Simulation summary

compound  symmetry  method  result
Pd5Pt4Ag  P4/mmm  r2SCAN meta-GGA  volume 15.3 Å³ per atom
NiPtZn3Sn2  #194  r2SCAN meta-GGA  wavelength (dip in reflectance) 620 nm; reflectance (dip in reflectance) 53 %
Sc5Si2Te2  #64  r2SCAN meta-GGA  shear modulus 47.9 GPa; Young's modulus 119 GPa; Poisson ratio 0.24; density 4.61 g/cm³; hydrostatic bulk modulus 75.8 GPa; universal anisotropy index 0.18
LaY2Pd4Ga2  #12  r2SCAN meta-GGA  absorption of a small sphere in water (400 to 700 nm) 25 μm²/μm³; absorption of a small sphere in water (700 to 1350 nm) 5.4 μm²/μm³